Simulation summary

When the gas-phase dissociative ionization e⁻ + Zn(NCO)2 → Zn(NCO) + NCO⁺ + 2 e⁻ is calculated with CCSD(T)//ωB97X-D3(BJ) (remark: not checked against measurements), the thermochemical reaction threshold ΔE(0 K) is 16.27 eV.